PdNb2Te4Se2 (No. 8) | HSE06 hybrid DFT (remark: doubtful: it includes the strain energy of another functional's geometry) | formation energy referenced to the C2/m phases of PdNb2Se6 and PdNb2Te6 2.396 meV/atom